According to HSE06, a hydrogen interstitial (Hᵢ) in ordered Ga₀.₅Al₀.₅Sb [P-4m2, No. 115] (an ordered alloy) has a nearest-neighbour distance d_NN of H (neighbour: Sb), charge +1 of 1.76 Å and a nearest-neighbour distance d_NN of H (neighbour: Al), charge -1 of 1.83 Å.